First-principles data

| compound | symmetry | theory | result |
|---|---|---|---|
| Bi1 O8 Ru1 Y2 | Cmmm, no. 65 | DFT-r2SCAN | Ru 4d PDOS per atom integrated over occupied states 5.6; centre of gravity of the occupied Ru 4d states with respect to the top of the valence band -4.02 eV; O 2p PDOS per atom integrated over occupied states 4.9; centre of gravity of the occupied O 2p states with respect to the top of the valence band -2.84 eV |
| RaCO3 (radium carbonate) | Pnma, no. 62 | DFT-r2SCAN | electron density-of-states effective mass 0.95 m0; effective conduction band density of states (300 K) 2.3e+19 per cm³; splitting between the lowest and second-lowest conduction bands 0.05 eV; m_h* 3.8 m0; hole density-of-states effective mass 5.0 m0; hole effective density of states (Nv) at room temperature 2.8e+20 per cm³ |